First-principles data

Formula  Space group  System  Theory  Remark  Isotropic ²⁹Si hyperfine coupling a [MHz]  Axial ²⁹Si hyperfine coupling b (A∥ = a + 2b) [MHz]
diamond cubic Si  Fd$\bar{3}$m  nitrogen–oxygen complex ($\mathrm{N_{Si}}$–$\mathrm{O_{i}}$), charge 0, spin 1/2, about C1 symmetry, nucleus: Si with 4 Si at 2.35 to 2.36 Å, 3.74 Å from the atom with the most spin  r2SCAN on HSE06 geometries  the isotropic part lacks core polarization  -35.2  -4.14